Computed values

With r²SCAN+U shifted to the HSE06 gap, we obtain for CoCrF6Na (space group P-31c, trigonal) a n∞ of 1.49, a high-frequency relative permittivity of 2.23, a real refractive index (589 nm) of 1.50, a zero-frequency electronic birefringence Δn(0) of 0.043, a birefringence (λ = 589 nm) of 0.046 and an Abbe value of 61.
With r²SCAN shifted to the HSE06 gap+SOC, we obtain for BrCs2I (space group R-3m, rhombohedral) a n∞ of 1.67, a high-frequency relative permittivity of 2.78, a real refractive index (589 nm) of 1.70, a zero-frequency electronic birefringence Δn(0) of 0.003, a birefringence (λ = 589 nm) of 0.004 and an Abbe value of 30.
With r²SCAN shifted to the HSE06 gap, we obtain for Pr2NF3 (space group C2/m) a n∞ of 1.95, a high-frequency relative permittivity of 3.78, a real refractive index (589 nm) of 2.00, a zero-frequency electronic birefringence Δn(0) of 0.080, a birefringence (λ = 589 nm) of 0.094 and an Abbe value of 25.
Calculations on C6H18FeHgN4S5Sb2 (space group P-1) with r²SCAN+rVV10 shifted to the HSE06 gap yield a n∞ of 2.10, a high-frequency relative permittivity of 4.43, a real refractive index (589 nm) of 2.19, a zero-frequency electronic birefringence Δn(0) of 0.158, a birefringence (λ = 589 nm) of 0.198 and a direct absorption onset at α = 1 μm⁻¹ of 3.12 eV.
With r²SCAN shifted to the HSE06 gap, we obtain for Ca2(SO4)2·H2O (space group P31) a n∞ of 1.58, a high-frequency relative permittivity of 2.51, a real refractive index (589 nm) of 1.60, a zero-frequency electronic birefringence Δn(0) of 0.012, a birefringence (λ = 589 nm) of 0.012 and an Abbe value of 80. As measured, CaSO4(H2O)0.5 (alloy, α-hemihydrate (bassanite), C2) has a refractive index of 1.5595 (at 589 nm, middle principal value).
With r²SCAN+rVV10 shifted to the HSE06 gap, we obtain for TaOI2Cl (space group C2/m) a n∞ of 2.42, a high-frequency relative permittivity of 5.87, a real refractive index (589 nm) of 2.77, a zero-frequency electronic birefringence Δn(0) of 0.312, a birefringence (λ = 589 nm) of 0.580 and a direct absorption onset at α = 1 μm⁻¹ of 2.25 eV.
With r²SCAN shifted to the HSE06 gap, we obtain for B2Ca3S6 (space group C2/c, monoclinic) a n∞ of 2.18, a high-frequency relative permittivity of 4.76, a real refractive index (589 nm) of 2.27, a zero-frequency electronic birefringence Δn(0) of 0.198, a birefringence (λ = 589 nm) of 0.225 and an Abbe value of 19.
Calculations on Ba3GdS6Ti (space group R-3c, rhombohedral) with r²SCAN+rVV10 shifted to the HSE06 gap yield a n∞ of 2.35, a high-frequency relative permittivity of 5.53, a real refractive index (589 nm) of 2.69, a zero-frequency electronic birefringence Δn(0) of 0.216, a birefringence (λ = 589 nm) of 0.490 and a direct absorption onset at α = 1 μm⁻¹ of 2.11 eV.